Computed values

Formula & Space group & Theory & Remark & Highest Γ-point phonon frequency [cm⁻¹] \\
\hline
Sc$_{2}$CoIn & P4/mmm, tetragonal & DFT-PBEsol & without LO-TO splitting & 269 \\
Hf$_{6}$FeNi & I4/mmm, tetragonal & PET-OMat-S (machine-learned potential) & without LO-TO splitting & 159 \\
CoPt$_{2}$Ni & R-3m, rhombohedral & MACE-MPA-0 (machine-learned potential) & without LO-TO splitting & 228 \\
TiPtCuAl & F-43m & DFT-PBEsol & without LO-TO splitting & 287 \\
In$_{2}$GaTe$_{3}$ & I4/mmm, tetragonal & DFT-PBEsol & without LO-TO splitting & 124 \\
Sc2GaSn3 & I41/amd & DFT-PBEsol & without LO-TO splitting & 247 \\
Pd$_{4}$Au & Immm, orthorhombic & SevenNet-0 (machine-learned potential) & without LO-TO splitting & 158 \\
GeSeTe & Pmm2 & rVV10 & without LO-TO splitting & 267 \\
CaYPd4Al2 & P-6m2 & SevenNet-0 (machine-learned potential) & without LO-TO splitting & 255 \\
NaRuPb2O6 & P21/c & SevenNet-l3i5 (machine-learned potential) & without LO-TO splitting & 562 \\
FeCo5Pd2 & P3m1 & DFT (r2SCAN) & without LO-TO splitting & 289 \\
ScAsS & P4/nmm, tetragonal & DFT-PBEsol & without LO-TO splitting & 282 \\